First-principles data

[r2SCAN+SOC] Cu1 Rb1 S1 Se2 Zr1 in Cmcm, No. 63: valence spin splitting = 0.00 meV, valence spin splitting coefficient α = 0.00 eV Å, conduction spin splitting = 0.00 meV, conduction spin splitting coefficient α = 0.00 eV Å
[DFT (r2SCAN)] Ge1 Hf1 Ti1 in I4/mmm, No. 139: electrons per atom (filled shells, Ge 4p) = 3.2, band centre from the Fermi level (filled shells, Ge 4p) = -3.05 eV